formula	case	functional	remark	result
CCHCHC adsorbed on Rh(211)	-	optB88-vdW//rev-vdW-DF2	the same calculation in rev-vdW-DF2 missed its lab check	formation energy (against CH4(g) and H2(g)) 3.90 eV
CH₃N adsorbed on the Cu(111) surface	-	rev-vdW-DF2	this method missed its lab check	formation energy (against CH4(g), NH3(g) and H2(g)) 1.54 eV
interstitial hydrogen near the Si₃N₄/Si(001) heterointerface	1.6 Å into the Si from interface 2, bonded to 2 Si at charge +1, bonded to 1 Si at charge -1, Fermi level at the VBM of Si, against H2 molecules	r2SCAN	one site in one model; not checked against measurements	formation energy (charge +1) 0.17 eV; formation energy (charge 0) 1.09 eV; formation energy (charge -1) 1.84 eV
B adatom on the Si-terminated (111) surface of CoSi₂	-	optB88-vdW//rev-vdW-DF2	the same calculation in rev-vdW-DF2 missed its lab check	formation energy (against BH3(g) and H2(g)) 0.04 eV
CH₃CH₂C(O)CHCHCHC adsorbed on the Ru(0001) surface	-	rev-vdW-DF2	this method missed its lab check	formation energy (against CH4(g), H2O(g) and H2(g)) 5.08 eV
N_O defect in melt-quenched amorphous InGaZnO₄ (quench rate: 3 K/ps)	at an O site originally bonded to Ga at 1.84 Å, In at 2.06 Å, In at 2.12 Å, Fermi level at the conduction band minimum, against ½N2 and ½O2	DD-PBE0	a learned potential made the glass; not checked against measurements, and a related check on crystals missed; one site in one model	formation energy (charge +1) 6.16 eV; formation energy (charge -1) 3.30 eV
MoO adsorbed on the Mo(110) surface	-	RPBE//rev-vdW-DF2	the same calculation in rev-vdW-DF2 missed its lab check	formation energy (against Mo(s), H2O(g) and H2(g)) 0.12 eV
interstitial molecular N₂ in amorphous indium gallium oxide (In:Ga = 2:1)	at a site beside a void where it rests at charge 0 as an N2 molecule, with N bonded to no metal, and N bonded to no metal, Fermi level at the conduction band minimum, against N2 gas	r2SCAN	a learned potential made the glass; not checked against measurements; without dispersion; one site in one model	formation energy (charge 0) 1.05 eV
interstitial O₂ in a-InGaZnO with In:Ga:Zn = 1:2:1	mean over sites beside voids, Fermi level at the conduction band minimum, against O2 gas	HSE06 (relaxed in HSE06)	a learned potential made the glass; not checked against measurements, and a related check on crystals missed; without dispersion	formation energy (charge 0) 0.90 eV; formation energy (charge -1) 0.05 eV; formation energy (charge -2) -0.50 eV
Ir(C2H4)2Cp adsorbed on Ir(211)	-	r2SCAN+rVV10//rev-vdW-DF2	the same calculation in rev-vdW-DF2 missed its lab check; some starts fell apart, so it may be short-lived	formation energy (against Ir(C2H4)2Cp(g)) -4.28 eV; formation energy (against Ir(s), CH4(g) and H2(g)) 7.66 eV
F_O defect in a-In-Ga-Zn-O with a cation ratio of In:Ga:Zn = 1:3:2	at an O site originally bonded to Ga at 1.85 Å, Ga at 1.87 Å, Ga at 1.89 Å, Fermi level at the conduction band minimum, against ½F2 and ½O2	DD-PBE0	a learned potential made the glass; not checked against measurements; one site in one model	formation energy (charge +1) 1.62 eV
SiHF₂ adsorbed on the (010) surface of NiSi with mixed Ni/Si termination (lattice parameters b < a < c)	-	r2SCAN+rVV10//rev-vdW-DF2	the same calculation in rev-vdW-DF2 missed its lab check	formation energy (against HF(g), SiH4(g) and H2(g)) -3.64 eV